Within DFT (r2SCAN), a (10-10)-oriented Al3Ir2Er surface (P6/mmm, #191) is found to have a surface energy σ of 1.70 J/m².